With ωB97M-V//ωB97X-D3(BJ), we obtain for the gas-phase dissociation Cr(acac)3 → Cr(acac)2 + acac (acac: acetylacetonato) (remark: not checked against measurements) a bond dissociation energy at 0 K of 3.26 eV.